compound	space group	method	theoretical least direct gap [eV]
CsAgBr$_2$	Cmcm	hybrid DFT (HSE06)	3.73